[r2SCAN] Ba2SrGe2 [P4/mbm]: volume = 35.6 Å³ per atom
[r2SCAN+rVV10] CsPuVSe4 [P21/m, monoclinic]: mean Bader charge (Cs) = 0.81 e, mean Bader charge (Pu) = 1.70 e, mean Bader charge (V) = 1.37 e, mean Bader charge (Se) = -0.97 e
[r2SCAN] Na2Sn(BO3)2 [R-3, rhombohedral]: electrons per atom (filled shells, O 2p) = 5.0, band centre from the valence band top (filled shells, O 2p) = -2.47 eV
[r2SCAN] Ti3ReRh2 [P4/mmm, tetragonal]: resistivity times mean free path along worst axis = 19.7 ×10⁻¹⁶ Ω m²
[r2SCAN+rVV10] KVBrCl6 [C2, monoclinic]: formation energy = -1.34 eV per atom
[r2SCAN] V2Pd8Sn [C2/m, monoclinic]: plasma frequency = 2.27 eV, rms Fermi velocity = 1.99 ×10⁵ m/s, resistivity times mean free path = 21.3 ×10⁻¹⁶ Ω m², lowest plasma frequency = 2.08 eV, highest plasma frequency = 2.42 eV, resistivity times mean free path along best axis = 19.1 ×10⁻¹⁶ Ω m²
[r2SCAN+U] NiTeF6 [R-3]: volume = 14.0 Å³ per atom
[r2SCAN+rVV10] Cu2InGeTe4 [I-42m, tetragonal]: formation energy = -0.14 eV per atom
[r2SCAN+rVV10] RbSbCl6 (rubidium hexachloroantimonate(V)) [C2/c, monoclinic]: electron mass (at 14° from the normal to the bc plane) = 1.6 m_e, electron mass (at 14° from c) = 3.6 m_e, electron mass (along b) = 4.0 m_e
[r2SCAN] Sc5Mg2Cu2In [P4/mbm, tetragonal]: permittivity at 633 nm (ε1) = -1.2, permittivity at 633 nm (ε2) = 16
[r2SCAN] LiB6C [Amm2]: elastic constant (C44) = 160 GPa, elastic constant (C55) = 278 GPa, elastic constant (C66) = 114 GPa
[r2SCAN] Sr2MnInS5 [Cmc21, orthorhombic]: mean Bader basin volume (Sr) = 19.0 Å³, mean Bader basin volume (Mn) = 11.5 Å³, mean Bader basin volume (In) = 17.6 Å³, mean Bader basin volume (S) = 29.4 Å³
[r2SCAN] Cs2PbO3 [Cmcm]: bulk over shear modulus = 3.33, longitudinal sound speed = 3.04 km/s, transverse sound speed = 1.41 km/s, mean sound speed = 1.58 km/s, Debye temperature = 167 K, minimum lattice thermal conductivity = 0.41 W/(m K)
[r2SCAN] Cs2Rb2V2O7 [C2/m, monoclinic]: mean Bader charge (Cs) = 0.87 e, mean Bader charge (Rb) = 0.88 e, mean Bader charge (V) = 2.21 e, mean Bader charge (O) = -1.13 e
[r2SCAN+rVV10] C10H10N2NiS8 [P21/c, monoclinic]: electrons per atom (filled shells, C 2p) = 2.6, band centre from the valence band top (filled shells, C 2p) = -5.96 eV, electrons per atom (filled shells, S 3p) = 4.1, band centre from the valence band top (filled shells, S 3p) = -3.61 eV
[r2SCAN] Ir5Ga [Cmmm]: interband ε2 (0.5 eV) = 94, interband ε2 (0.75 eV) = 74, interband ε2 (1 eV) = 70, interband ε2 (1.25 eV) = 62, interband ε2 (1.5 eV) = 52, interband ε2 (2 eV) = 40
[r2SCAN+U] KFeBP2O8(OH) [P21/c]: elastic constant (C44) = 23.2 GPa, elastic constant (C55) = 31.0 GPa, elastic constant (C66) = 45.6 GPa, elastic constant (C15) = 28.8 GPa, elastic constant (C25) = 14.1 GPa, elastic constant (C35) = 25.6 GPa
[r2SCAN] Li2Ge2O5 (lithium digermanate) [Ccc2, orthorhombic]: distance to the next valence band = 0.05 eV
[r2SCAN] FeB-type TiSi [Pnma]: volume = 14.7 Å³ per atom
[r2SCAN shifted to the HSE06 gap] FrAsBrF3 [C2/m, monoclinic]: refractive index at long wavelengths = 1.72, electronic permittivity = 2.94, refractive index at 589 nm = 1.75, birefringence at long wavelengths = 0.126, birefringence at 589 nm = 0.147, Abbe number = 28
[r2SCAN] Pb3Zn3PoO6(PO4)2 [P321, trigonal]: formation energy = -1.73 eV per atom
[r2SCAN] CrRh3Ir12 [P4/mmm, tetragonal]: states at Fermi level with spin-orbit coupling = 0.87 per eV per atom, cohesive energy with spin-orbit coupling = 6.07 eV/atom
[r2SCAN] LiGeNbO5 [Pnma, orthorhombic]: bulk modulus = 105 GPa
[r2SCAN+rVV10] C22H14N4O4 [P-1]: shear modulus = 7.1 GPa, Young's modulus = 18.5 GPa, Poisson ratio = 0.30, density = 1.49 g/cm³, hydrostatic bulk modulus = 11.6 GPa, universal anisotropy index = 16
[r2SCAN shifted to the HSE06 gap] BaIn2(P2O7)2 [C2/c, monoclinic]: refractive index at 589 nm (at 29° from c) = 1.65, refractive index at 589 nm (along b) = 1.66, refractive index at 589 nm (at 16° from a) = 1.67
[r2SCAN] Ba2Mg5Sn3 [Ibam]: nearest neighbours (Mg–Sn) = 2.86 Å, nearest neighbours (Ba–Mg) = 3.71 Å
[r2SCAN+rVV10] C8H20NiO8 [P-1]: energy above hull = 55 meV/atom, cohesive energy = 4.35 eV/atom, density = 1.75 g/cm³
[r2SCAN] Sc4MgC2Sb [P-6m2, hexagonal]: states at Fermi level with spin-orbit coupling = 0.32 per eV per atom
[r2SCAN+rVV10] C7H15ClN2O4 [P1, triclinic]: distance to the next valence band = 0.18 eV
[HSE06] Rb3Au3Sb2 [R-3m, rhombohedral]: theoretical least direct gap = 1.70 eV, theoretical band gap with spin-orbit coupling = 1.46 eV, theoretical least direct gap with spin-orbit coupling = 1.64 eV
[r2SCAN] NdFe2Ge2 [I4/mmm, tetragonal]: formation energy = -0.46 eV per atom
[HSE06] Rb2KHgF5 [Immm, orthorhombic]: theoretical least direct gap = 4.58 eV, theoretical band gap with spin-orbit coupling = 3.98 eV, theoretical least direct gap with spin-orbit coupling = 4.49 eV